DFT results

1. CsMnCrF₆ [P312], neutral Cr self-interstitial (Crᵢ), 27-atom cell: DFT (r2SCAN) total magnetic moment per cell 30 μB, maximum local spin moment 4.604 μB
2. Mn3GaVSe8 [R3m], neutral Se vacancy (next to 1 Ga and 3 Mn), 26-atom cell: hybrid DFT (HSE06) total magnetic moment per cell 26 μB, maximum local spin moment 4.130 μB
3. CaCuO₂ [P4/mmm], Ni-for-Cu substitution (Ni_Cu), 1 in 8: DFT (PBEsol) total magnetic moment per cell 0.527 μB, maximum local spin moment 0.247 μB
4. TiMnO₄ [P2₁/c], neutral Mn monovacancy (V_Mn), 36-atom cell: DFT (r2SCAN) total magnetic moment per cell 0.998 μB, maximum local spin moment 2.503 μB
5. Ba7F12Cl2 [P-6], Te substituting for Cl (18-fold site), 1 in 4: DFT (PBEsol) total magnetic moment per cell 1 μB, maximum local spin moment 0.703 μB
6. CaFeSbO5 [C2/c], neutral Fe vacancy, 32-atom cell: DFT (r2SCAN) total magnetic moment per cell 6 μB, maximum local spin moment 3.797 μB
7. CsHgAlF₆ [P312], neutral H interstitial defect (Hᵢ), 27-atom cell: DFT (r2SCAN) total magnetic moment per cell 1 μB, maximum local spin moment 0.310 μB
8. TiMn₂O₆ [P-31m], neutral O self-interstitial (Oᵢ), 27-atom cell: MS-B86bl (remark: not the ground state) total magnetic moment per cell 18 μB, maximum local spin moment 2.700 μB
9. ScBr₃, Se-for-Br substitution (Se_Br) in a sheet, 16.7% Se: DFT (PBEsol) total magnetic moment per cell 1 μB, maximum local spin moment 0.577 μB
10. In₅Ga₂P₅As₂ [Cm], neutral As monovacancy (V_As) (next to 3 Ga and 1 In), 42-atom cell: r²SCAN+D3(BJ)-ATM (remark: doubtful) total magnetic moment per cell 0.333 μB, maximum local spin moment 0.045 μB
11. triclinic BiTaO₄, Sr-for-Ta substitution (Sr_Ta) (site 1 of 2), 1 in 4: optB88-vdW total magnetic moment per cell 0.999 μB, maximum local spin moment 0.179 μB
12. Tl₂SnTe₅ [Fmmm], Sb-for-Te substitution (Sb_Te) (4-fold site), 1 in 20: HISS total magnetic moment per cell 1 μB, maximum local spin moment 0.384 μB
13. HZn2BO4 [P21], Fe substituting for Zn (site 2 of 2), 1 in 8: r²SCAN+rVV10 (remark: doubtful: it relaxed to a cell whose proportions differ from the given one's by over 8%) total magnetic moment per cell 4 μB, maximum local spin moment 3.393 μB
14. SnO₂ [P1], N-for-O substitution (N_O) (site 6 of 8), 6.25% N: DFT (LDA) total magnetic moment per cell 1 μB
15. 2H-MoSe₂, Ge-for-Mo substitution (Ge_Mo), 1 in 8: r²SCAN+D3(BJ)-ATM (remark: doubtful: the moment doesn't fit the electron count, so bands are partly filled on this k-mesh) total magnetic moment per cell 1 μB, maximum local spin moment 0.250 μB
16. Al₄CO₄ [Cmc2₁], Mo-for-Al substitution (Mo_Al) (site 1 of 3), 1 in 24: DFT (r2SCAN) total magnetic moment per cell 1 μB, maximum local spin moment 0.703 μB
17. InAl₂BN₄ [P-42m], neutral In monovacancy (V_In), 32-atom cell: DFT (PBEsol) total magnetic moment per cell 3 μB, maximum local spin moment 0.425 μB
18. Mn₂CoAl [F-43m], Li-for-Mn substitution (Li_Mn) (next to 4 Co and 4 Mn), 1 in 16: vdW-DF-cx (remark: doubtful: the moment doesn't fit the electron count, so bands are partly filled on this k-mesh) total magnetic moment per cell 53.86 μB, maximum local spin moment 3.187 μB
19. SiP [P-3m1], neutral P monovacancy (V_P), 36-atom cell: r²SCAN+D3(BJ) (remark: doubtful) total magnetic moment per cell 1.002 μB
20. MgY2GeO6 [R-3], neutral Mg vacancy, 40-atom cell: r²SCAN+rVV10 total magnetic moment per cell 2 μB, maximum local spin moment 0.189 μB
21. ordered Cs₀.₅Na₂.₅Bi [P3m1], neutral Na on the Bi site (Na_Bi) (11-fold site), 32-atom cell: DFT (r2SCAN) (remark: doubtful) total magnetic moment per cell 0.250 μB, maximum local spin moment 0.005 μB
22. rhombohedral BiFeO3 [R3c], Hf substituting for Fe, 1 in 6: BEEF-vdW (remark: doubtful: the moment doesn't fit the electron count, so bands are partly filled on this k-mesh) total magnetic moment per cell 4.376 μB, maximum local spin moment 3.766 μB
23. VAl₁₂ [Im-3], neutral Al monovacancy (v_Al), 52-atom cell: DFT (LDA) (remark: doubtful) total magnetic moment per cell 0.000 μB
24. RbAlSbH [R3m], neutral Sb vacancy, 32-atom cell: r²SCAN+D3(BJ)-ATM (remark: doubtful: the moment doesn't fit the electron count, so bands are partly filled on this k-mesh) total magnetic moment per cell 0.556 μB, maximum local spin moment 0.017 μB